DFT results

r2SCAN+rVV10 run on ordered Mg0.2Zn0.8S (space group No. 82) finished: bulk modulus = 77 GPa
DFT-HSE06 run on FeB2O4 (space group No. 82) finished: largest atomic moment = 3.43 μB, magnetisation = 0.00 T, lead of parallel spins over the best other order = -14 meV per magnetic atom
DFT-r2SCAN run on Fe4Co4Al5Si3 (space group No. 215) finished: density = 6.53 g/cm³, energy above competing phases = 8 meV/atom, cohesive energy = 4.75 eV/atom, states at Fermi level = 0.13 per eV per atom
DFT-r2SCAN run on Au2SbAsTe2 (space group P21/c) finished: volume = 27 Å³ per atom
DFT-r2SCAN run on LiScGe (space group No. 189) finished: width of the hyperbolic range of photon energy = 0.00 eV, chroma C* = 3, lightness L* = 78, redness a* = 1, yellowness b* = -3, share of sunlight that a flat surface absorbs = 49 %
DFT-r2SCAN run on Lu2Sn2O7 (space group Fd-3m) finished: electron mass in the lightest direction = 0.34 mₑ, electron mass in the heaviest direction = 0.34 mₑ, density-of-states mass of the electrons = 0.34 mₑ, electrons' distance to the next band at their edge = 2.09 eV, electrons' least distance to the next band, among the states near their edge = 1.97 eV, distance from the electrons' edge to the other spin's = 0.00 eV
DFT-r2SCAN run on LaMg3 (space group No. 225), (210) face finished: work function = 3.3 eV
r2SCAN, from the optical spectrum run on YSi2 (space group No. 191) finished: plasma energy of the free electrons = 7.04 eV
r2SCAN+rVV10 run on Sn2SbTe2 (space group No. 160) finished: density = 6.40 g/cm³, energy above competing phases = 12 meV/atom, cohesive energy = 3.16 eV/atom
Boltzmann transport at a constant relaxation time (r2SCAN's bands fitted to HSE06's, with spin-orbit coupling) run on SrSnBi2 (space group No. 122), temperature: 300, bands: hse06, doping: 20 finished: Seebeck coefficient with 10²⁰ electrons per cm³ at 300 K from the bands alone = -10 μV/K, conductivity mass with 10²⁰ electrons per cm³ at 300 K = 0.58 mₑ, complexity factor with 10²⁰ electrons per cm³ at 300 K = 1.7, Seebeck coefficient with 10²⁰ holes per cm³ at 300 K from the bands alone = 9 μV/K, conductivity mass with 10²⁰ holes per cm³ at 300 K = 0.30 mₑ, complexity factor with 10²⁰ holes per cm³ at 300 K = 1.3
DFT-r2SCAN run on Sn2Ge3PI (space group No. 43), (013) face finished: surface energy = 0.3 J/m²
DFT-r2SCAN run on ScNb2MoC3H (space group No. 160) finished: density = 6.76 g/cm³, cohesive energy = 6.48 eV/atom, states at Fermi level = 0.345 per eV per atom
r2SCAN+rVV10 run on Ba2CeS4 (space group No. 55) finished: density = 4.35 g/cm³, energy above competing phases = 6 meV/atom, cohesive energy = 5.32 eV/atom
DFT-r2SCAN run on TlPb6BiNiSi6O21 (space group No. 2) (remark: the magnetic order is undecided) finished: largest atomic moment = 1.69 μB, magnetisation = 0.00 T, lead of parallel spins over the best other order = 0.0 meV per magnetic atom
full matrix elements in PBEsol, on HSE06's bands run on WSeS (space group P-3m1), carriers: holes finished: hole mobility from full matrix elements = 360 cm²/(V s)
Boltzmann equation in r2SCAN run on Cu3Au3Ta2Te8 (space group No. 160), temperature: 300 finished: mean lattice thermal conductivity at 300 K by the Boltzmann equation in r2SCAN = 1.81 W/(m K), lattice thermal conductivity in its worst direction at 300 K by the Boltzmann equation in r2SCAN = 1.79 W/(m K), ratio of the best direction's lattice thermal conductivity to the worst's at 300 K by the Boltzmann equation in r2SCAN = 1.03, mean width of the phonons, as a share of their frequency, at 300 K by the Boltzmann equation in r2SCAN = 2.62 %, share of the lattice thermal conductivity that is tunnelling between modes at 300 K by the Boltzmann equation in r2SCAN = 2.83 %
r2SCANh run on CuAu-ordered Ga0.5Al0.5As finished: electronic permittivity = 9.20, lowest optical vibration at Γ = 96 cm⁻¹, highest vibration at Γ, with the longitudinal shift = 400 cm⁻¹
DFT-r2SCAN run on Ba2ZrWO6 (space group No. 225) finished: net moment = 0.0 μB per atom
DFT-r2SCAN run on CdBe5Se6 (space group No. 4), (100) face finished: surface energy = 0.4 J/m²
DFT-HSE06 run on Tl5VO5 (space group No. 1) finished: calculated least direct gap = 2.02 eV
DFT-HSE06 run on LiYMgWN4 (space group No. 7) finished: calculated least direct gap = 4.39 eV, calculated band gap with spin-orbit coupling = 4.10 eV
DFT-r2SCAN run on Y3Cu3O8 (space group No. 4) finished: shear modulus = 57 GPa, Young's modulus = 149 GPa
r2SCAN+rVV10 run on Li2PbSnBi4Sb2 (space group R3m) finished: shear modulus = 20 GPa, Young's modulus = 50 GPa
ensemble Monte Carlo (on r2SCAN's valleys corrected by HSE06) run on K4In3AlP4 (space group No. 6), bands: hse06, direction: fastest, kelvin: 300, field: 100, length: 50 (remark: with couplings borrowed from higher states) finished: maximum drift velocity of electrons = 1.02 10⁷ cm/s, field at which electrons reach 90% of their maximum velocity = 92 kV/cm, fall of the electrons' velocity between the field of its maximum and twice that field = 17 %, drift velocity of electrons at 100 kV/cm = 0.96 10⁷ cm/s, mean energy of electrons at 100 kV/cm = 0.117 eV, mean velocity of electrons over their first 50 nm at 100 kV/cm = 0.96 10⁷ cm/s